Crystal, Space group, Case, Functional, Remark, Result, lab value
GeSe, R-3m, holes, r2SCAN + spin-orbit coupling, "The undoped crystal's own electrons and holes change the coefficient by 10 μV/K or more up to 10¹⁹ per cm³ at 300 K, up to 10²⁰ at 600 K and up to 10²⁰ at 900 K, and the second set's often at heavier doping and lower temperature too. Those values, of which some even have their sign reversed, hang on the gap, and on giving electrons and holes the same relaxation time. r2SCAN usually makes a gap too narrow. HSE06 gives these bands a gap of 0.19 eV", thermopower S with 1e+18 carriers/cm³ at 600 K -87 μV K⁻¹; thermopower S with 1e+19 carriers/cm³ at 600 K -62 μV K⁻¹; thermopower S with 1e+20 carriers/cm³ at 600 K 93 μV K⁻¹, -
BeSnP2, I-42d, -, HSE06, -, high-frequency dielectric constant 9.36; optical index n 3.06; n_max − n_min 0.076; below-bandgap Fresnel reflectance 0.257; electronic polarisability 14.0 Å³ per formula unit, -
BaGeV2O8, P-3, temperature: 600 K, r2SCAN, -, cutoff frequency for 50% of the phonon heat transport in 100 nm grains 106 cm⁻¹; cutoff frequency for 90% of the phonon heat transport in 100 nm grains 412 cm⁻¹, -
CuAlHfS4, Imma, -, r2SCAN, -, average vibrational frequency of the copper atoms 121 cm⁻¹; average vibrational frequency of the aluminum atoms 252 cm⁻¹; average vibrational frequency of the hafnium atoms 105 cm⁻¹; average vibrational frequency of the sulfur atoms 268 cm⁻¹, -
InP4N7, Pmn21, -, r2SCAN, -, calculated smallest direct gap 3.26 eV, -
RbLiZn2O3, P42/mnm, -, r2SCAN, -, square root of the per-axis mean-square displacement (MSD) of Rb at 298 K 0.113 Å; square root of the per-axis mean-square displacement (MSD) of Li at 298 K 0.100 Å; square root of the per-axis mean-square displacement (MSD) of Zn at 298 K 0.085 Å; square root of the per-axis mean-square displacement (MSD) of O at 298 K 0.089 Å, -
SrPtGe3, I4mm, -, PBEsol + spin-orbit coupling, -, λ 0.39; share of the total EPC constant due to the three lowest-frequency phonon branches 29 %; superconducting transition temperature 0.19 K; anisotropic superconducting transition temperature 0.20 K; McMillan superconducting critical temperature 0.22 K; Allen-Dynes superconducting critical temperature 0.22 K, "superconducting temperature 1 K (BaNiSn3 type, polycrystal, resistivity)"
InGeTe3, R-3, -, HSE06 + spin-orbit coupling, -, 600 K thermoelectric power (TEP) without doping -121 μV K⁻¹; 900 K thermoelectric power (TEP) without doping -147 μV K⁻¹, -